Calculated properties

At the LAK level, hexagonal Ta4SnC2Se (space group P-6m2) shows a density of states within about 0.2 eV of the Fermi level of 0.343 states/eV per atom.

At the WC level, rhombohedral Hg4SnSe2Te3 (space group R-3m) (remark: doubtful) shows a density of states within about 0.2 eV of the Fermi level of 0.326 states/eV per atom.

At the LAK level, trigonal WHfSi3C5 (space group P3m1) shows a density of states within about 0.2 eV of the Fermi level of 0.295 states/eV per atom.

According to GGA-PBEsol, Mn3Ga5 (space group Pmmm) has a density of states within about 0.2 eV of the Fermi level of 0.425 states/eV per atom, a spin polarisation near the Fermi level of -21.11 % and a largest spin moment on one atom of 2.561 μB.

According to HSE12s, cubic Mg-Er-Ir compound MgErIr4 (space group F-43m) has a density of states within about 0.2 eV of the Fermi level of 0.644 states/eV per atom, a spin polarisation near the Fermi level of 27.95 % and a largest spin moment on one atom of 3.052 μB.

According to HSE, tetragonal InTiTe2 (indium titanium telluride) (space group P4/mmm) has a density of states within about 0.2 eV of the Fermi level of 0.234 states/eV per atom, a spin polarisation near the Fermi level of 3.90 % and a largest spin moment on one atom of 1.623 μB.

At the r²SCAN level, Pd2Ag (space group I4/mmm) shows a density of states within about 0.2 eV of the Fermi level of 0.993 states/eV per atom, a mean Fermi velocity of 3.424 10⁵ m/s, a shear modulus (Hill average) of 50.99 GPa, a Young's modulus (Hill average) of 137.9 GPa, an elastic constant C11 of 246.0 GPa and an elastic constant C12 of 86.41 GPa.

According to r2SCAN+D3(BJ), 1T-PdSe2 (initial structure: 1T (octahedral)) has a density of states within about 0.2 eV of the Fermi level of 0.382 states/eV per atom, a mean Fermi velocity of 5.447 10⁵ m/s and an energy relative to the Pnnm structure of -38.62 meV/atom.

At the SCAN level, trigonal HfMoS2Te2 (space group P3m1) (remark: doubtful: the average over energy may be far from the value at the Fermi level itself, and can even change the other way) shows a density of states within about 0.2 eV of the Fermi level of 0.413 states/eV per atom.

At the MS2 level, YMgAl4 (space group F-43m) shows a density of states within about 0.2 eV of the Fermi level of 0.652 states/eV per atom.

At the r2SCAN+D3(BJ) level, rhombohedral SbS2H (space group R3m) shows a density of states within about 0.2 eV of the Fermi level of 0.622 states/eV per atom and a mean Fermi velocity of 4.390 10⁵ m/s.

According to optPBE-vdW, hexagonal NbB2 (+1.5% shear, axes [11-20] and [0001]) has a density of states within about 0.2 eV of the Fermi level of 0.370 states/eV per atom, a mean Fermi velocity of 7.792 10⁵ m/s, an energy relative to the unstrained cell of 1.439 meV/atom and a shear stress of 3.223 GPa.

At the GGA-PBEsol level, tetragonal Fe3GeO4 (space group I-42m) (6 GPa) (remark: not the ground state) shows a density of states within about 0.2 eV of the Fermi level of 0.682 states/eV per atom, a spin polarisation near the Fermi level of -96.15 % and a largest spin moment on one atom of 3.358 μB.

At the HISS level, orthorhombic Nb-Rh compound Nb2Rh (space group Fmmm) shows a density of states within about 0.2 eV of the Fermi level of 0.762 states/eV per atom, a mean Fermi velocity of 5.127 10⁵ m/s, a shear modulus (Hill average) of 44.63 GPa, a Young's modulus (Hill average) of 125.5 GPa, a Poisson's ratio (Hill average) of 0.407 and a longitudinal speed of sound in a polycrystal of 5.377 km/s.

At the r²SCAN level, tetragonal SrIrGe3 (strontium iridium germanide) (space group I4mm) (uniaxial strain ∥ [110]: +1.5%, transverse dimensions constant) shows a density of states within about 0.2 eV of the Fermi level of 0.326 states/eV per atom, an energy relative to the unstrained cell of 1.833 meV/atom and a uniaxial stress, positive in tension of 2.093 GPa.

According to GGA-PBEsol, rhombohedral Ga3AlPSb3 (space group R3m) (+1% biaxial strain parallel to (0001)) has a density of states within about 0.2 eV of the Fermi level of 0.049 states/eV per atom, an energy relative to the unstrained cell of 1.876 meV/atom and a mean in-plane stress, positive in tension of 1.179 GPa.

According to MS-PBEl, orthorhombic ZrTi3Ge2 (zirconium titanium germanide) (space group Fmm2) has a density of states within about 0.2 eV of the Fermi level of 0.516 states/eV per atom.

At the mTASK level, cubic Ti-Ir compound TiIr5 (space group F-43m) shows a density of states within about 0.2 eV of the Fermi level of 1.238 states/eV per atom.

According to GGA-PBEsol, cubic Ti-Co-Pt compound TiCo4Pt (space group F-43m) has a density of states within about 0.2 eV of the Fermi level of 1.497 states/eV per atom, a spin polarisation near the Fermi level of -70.88 %, a shear modulus (Hill average) of 89.13 GPa, a Young's modulus (Hill average) of 236.7 GPa, an elastic constant C11 of 339.3 GPa and an elastic constant C12 of 173.6 GPa.

At the vdW-DF2 level, orthorhombic Pd-Sn compound PdSn (space group Pnma) (under uniaxial strain of +1.5% in the [100] direction) shows a density of states within about 0.2 eV of the Fermi level of 0.255 states/eV per atom.

According to LDA+U, orthorhombic VO2 (vanadium oxide) (space group Fmm2) has a density of states within about 0.2 eV of the Fermi level of 0.092 states/eV per atom, a spin polarisation near the Fermi level of 99.97 % and a largest spin moment on one atom of 0.913 μB.

According to rev-vdW-DF2, tetragonal W-Cu compound WCu4 (space group I4/m) has a density of states within about 0.2 eV of the Fermi level of 0.725 states/eV per atom.

At the r²SCAN level, tetragonal Hf4NbC4 (hafnium niobium carbide) (space group I4/m) (-3% biaxial strain parallel to (001)) shows a density of states within about 0.2 eV of the Fermi level of 0.415 states/eV per atom, an energy relative to the unstrained cell of 35.28 meV/atom and a mean in-plane stress, positive in tension of -14.89 GPa.

At the r²SCAN level, a sheet of CrS2 (remark: not the ground state) shows a density of states within about 0.2 eV of the Fermi level of 0.656 states/eV per atom, a spin polarisation near the Fermi level of 84.86 % and a largest spin moment on one atom of 2.635 μB.